Calculated properties

formula, system, theory, remark, energy of the initial state relative to the neutral site alone and a free H atom [eV], energy of the transition state relative to the neutral site alone and a free H atom [eV], energy of the final state relative to the neutral site alone and a free H atom [eV]
O vacancy near the interface of the (001) face of monoclinic HfO₂ on amorphous SiO₂, "6.0 Å into the amorphous SiO2 from interface 1, total charge 0, reaction: Si-Si + a free H atom → Si• + H-Si, or a bridge of H", r2SCAN, one path at one site in one model; not checked against measurements, -0.06, -0.02, -0.77